TiAuAl (space group P-62m) by HSE06 → mean atomic volume 16.4 Å3/atom
Zn8SeTe7 (space group P3m1), -3% biaxial strain in the (10-10) plane, other dimensions held by PBEsol (remark: without LO-TO splitting) → top zone-centre optical mode 241 1/cm
ZrNi2Hg3 (space group P6/mmm) by HSE06 → computed band gap E_g 0.00 eV
K2Cd2SSe2 (space group C2/m) by optB88-vdW → electron band mass 0.20 m_e
Mg3Cd3Se5Te (space group P3m1), -0.8% uniaxial strain along [0001] by LDA → computed smallest valence-to-conduction band gap at the same k-point 0.379 eV
Cs2RbIrH6 (space group Fm-3m) by BEEF-vdW → B_0 21 GPa
HgMg4SSe4 (space group R3m) by r2SCAN+rVV10 → ΔH_f -1.24 eV per atom
Ba2InAl3 (space group Cm) by PET-OMat-S (machine-learned potential) → lowest zone-center optical phonon frequency (negative if imaginary) 67.91 1/cm
La2TeH4 (space group R-3m) by MACE-MPA-0 (machine-learned potential) (remark: without LO-TO splitting) → top zone-centre optical mode 998 1/cm
HP1-SiS2 (space group P21/c), at 2 GPa by r2SCAN50 → computed smallest valence-to-conduction band gap at the same k-point 6.575 eV
BiSbF6 (space group Amm2) by PBEsol → orientationally averaged electronic relative permittivity ε_r,∞ 3.653, n_∞ (orientational average) 1.911
LuIr (space group P63/mmc) by PET-OMat-S (machine-learned potential) → lowest zone-center optical phonon frequency (negative if imaginary) 75.49 1/cm
Sr3SiO (space group Imma) by HSE06 → a-axis length 7.102 Å, cell parameter along the b axis 10.07 Å, cell parameter along the c axis 7.139 Å, density 3.993 g/cm^3, average nearest-neighbor distance 2.667 Å, mean Si–neighbor distance (12 nearest neighbors) 3.569 Å
Cd3SnSe4 (space group I-42m) by MACE-MPA-0 (machine-learned potential) → lowest zone-center optical phonon frequency (negative if imaginary) 27.12 1/cm
HfPt2Se5Te (space group Cm) by LDA (remark: doubtful: it includes the strain energy of another functional's geometry) → ΔH_f -0.58 eV per atom
KInW2O8 (space group P-3m1) by r²SCAN → density 5.050 g/cm^3, average nearest-neighbor distance 1.887 Å, a-axis length 5.853 Å, cell parameter along the c axis 7.199 Å, mean W–neighbor distance (4 nearest neighbors) 1.775 Å